Simulation summary

At the HSE level, the neutral Sn vacancy (V$_{\mathrm{Sn}}$) in monoclinic SnSi$_{6}$ (C2/m, #12) (42-atom cell) shows a calculated gap between filled and empty levels of 0.000 eV.